First-principles data

compound; functional; remark; exchange-reaction energy with a surface atom [eV]
single W adatom on Cu(100) with Ag in a quarter of its top layer; r2SCAN+rVV10; "the adatom is metastable, as it's lower once it enters or rearranges the surface; the added element's arrangement is assumed"; -1.156
single gold atom on the (110) face of aluminum; r2SCAN+rVV10; -; -0.038